Compound, Symmetry, Theory, Mean Bader charge (Ti) [e], Mean Bader charge (Ge) [e], Mean Bader charge (Sb) [e]
Ti5GeSb2, I4/mcm, DFT (r2SCAN), 1.00, -1.54, -1.73